gold overlayer separated from the (110) surface of InP by 2 planes of BeTe by our DFT code (PBE) -> electron injection barrier 0.742 eV, separation work 1.08 J m-2
Ag on P on 2-plane ZnS on Si(110) by our DFT code (r²SCAN) -> electron injection barrier 1.05 eV
titanium overlayer separated from the (110) surface of GaP by 3 planes of AlP by our DFT code (r²SCAN) -> electron injection barrier 1.61 eV
Zr3Si5 on Si, doped to 2.5 × 10²⁰ cm⁻³ by VASP (PBE) -> electron injection barrier -0.0976 eV, EF depth into the slab bands 0.098 eV, log₁₀(p-type contact resistivity ρc) -8.05 Ω cm²
BaMoO3 on AO-ended BaZrO3 at −1% strain, with Ti in its skin, Ir first by our DFT code (LDA) -> electron injection barrier 1.53 eV, separation work 3.61 J m-2
Ir/3-layer AlP/Si(110) heterostructure by our DFT code (LDA) -> electron injection barrier 0.940 eV, base-10 logarithm of the density of mid-gap states 13.12 per eV and cm², separation work 2.44 J m-2
NiSi2/Si (type A, 1/3 B in plane 0, doping 2.5 × 10²⁰ cm⁻³) by our DFT code (PBE) -> electron injection barrier 0.469 eV, separation work 2.38 J m-2, EF depth into the slab bands 0.00 eV, log₁₀(p-type contact resistivity ρc) -8.99 Ω cm²
junction between Pt and the H-covered (110) face of GaP by our DFT code (LDA) -> electron injection barrier 1.45 eV, base-10 logarithm of the density of mid-gap states 14.51 per eV and cm², separation work 2.93 J m-2, pinning factor S 0.22
aluminum overlayer separated from the (110) surface of GaP by 3 planes of ZnS by our DFT code (PBE) -> electron injection barrier 1.74 eV, base-10 logarithm of the density of mid-gap states 12.77 per eV and cm², separation work 1.11 J m-2
gold overlayer separated from the (110) surface of GaP by 3 planes of ZnS by our DFT code (PBE) -> electron injection barrier 1.76 eV, separation work 0.899 J m-2, pinning factor S 0.20
Sc3Si5-contacted silicon at a doping level of 2.5×10²⁰/cm³ by PBEsol interface lineup with HSE06 bulk band edges including spin-orbit coupling -> electron injection barrier 0.328 eV
Pt/3-layer GaP/Si(110) heterostructure by our DFT code (LDA) -> electron injection barrier 0.755 eV, base-10 logarithm of the density of mid-gap states 13.42 per eV and cm², separation work 2.16 J m-2
Ir/GaP(110) interface with an interlayer of 3 atomic layers of Si by our DFT code (r²SCAN) -> electron injection barrier 1.31 eV
calcium on the hydrogen-covered, 3-atomic-plane-thick ZnS film on (110) silicon by our DFT code (LDA) -> electron injection barrier 0.435 eV, base-10 logarithm of the density of mid-gap states 12.51 per eV and cm²
B-type CoSi2/Si (2/3 P in plane 2, doping 3 × 10²⁰ cm⁻³) by our DFT code (PBE) -> electron injection barrier -0.120 eV, separation work 2.41 J m-2, EF depth into the slab bands 0.12 eV, log₁₀(p-type contact resistivity ρc) -8.18 Ω cm²
Pt/H/2-layer Si/GaAs(110) by our DFT code (r²SCAN) -> electron injection barrier 1.03 eV
Ag–Si(110) junction with interfacial hydrogen by our DFT code (r²SCAN) -> electron injection barrier 0.282 eV
Y3Si5/Si (La first, Sn fraction 3/3 in plane 1, doping 3 × 10²⁰ cm⁻³) by our DFT code (PBE) -> electron injection barrier 0.0880 eV, separation work 2.43 J m-2, EF depth into the slab bands 0.00 eV, log₁₀(p-type contact resistivity ρc) -8.55 Ω cm²
calcium overlayer separated from the (110) surface of GaP by 2 planes of ZnSe by our DFT code (PBE) -> electron injection barrier 1.66 eV, base-10 logarithm of the density of mid-gap states 13.05 per eV and cm², separation work 0.702 J m-2
Pt on 3-plane ZnS on Si(110) by our DFT code (LDA) -> electron injection barrier 0.937 eV, base-10 logarithm of the density of mid-gap states 13.12 per eV and cm², separation work 1.44 J m-2
platinum overlayer separated from the (110) surface of GaP by 1 planes of AlP by our DFT code (PBE) -> electron injection barrier 1.47 eV, base-10 logarithm of the density of mid-gap states 14.10 per eV and cm², separation work 1.58 J m-2, pinning factor S 0.11
Ti/3-layer ZnS/Si(110) heterostructure by our DFT code (PBE) -> electron injection barrier 0.880 eV, base-10 logarithm of the density of mid-gap states 13.25 per eV and cm², separation work 0.807 J m-2
lanthanum overlayer separated from the (110) surface of GaP by 2 planes of MgS by our DFT code (LDA) -> electron injection barrier 1.43 eV, base-10 logarithm of the density of mid-gap states 13.27 per eV and cm², separation work 1.44 J m-2
Pt on 2-plane MgS on GaP(110) by our DFT code (LDA) -> electron injection barrier 2.00 eV, base-10 logarithm of the density of mid-gap states 13.02 per eV and cm², separation work 1.39 J m-2, pinning factor S 0.26
Zn on As on 2-plane Si on GaP(110) by our DFT code (r²SCAN) -> electron injection barrier 1.17 eV
Pd/GaP(110) interface with an interlayer of 3 atomic layers of Si by our DFT code (r²SCAN) -> electron injection barrier 1.71 eV
silver overlayer separated from the (110) surface of GaAs by 3 planes of BeTe by our DFT code (PBE) -> electron injection barrier 1.09 eV, base-10 logarithm of the density of mid-gap states 13.41 per eV and cm², separation work 0.760 J m-2
rhodium overlayer separated from the (110) surface of InP by 1 planes of MgS by our DFT code (r²SCAN) -> electron injection barrier 0.668 eV
La/3-layer ZnSe/Ge(110) heterostructure by our DFT code (r²SCAN) -> electron injection barrier 0.117 eV
Rh on H-passivated 2-atomic-layer AlP on GaP(110) by our DFT code (r²SCAN) -> electron injection barrier 1.65 eV
Ti/GaP(110) interface with an interlayer of 2 atomic layers of Si by our DFT code (r²SCAN) -> electron injection barrier 1.36 eV
Ca/1-layer MgS/Ge(110) heterostructure by our DFT code (LDA) -> electron injection barrier 1.10 eV, pinning factor S -0.0025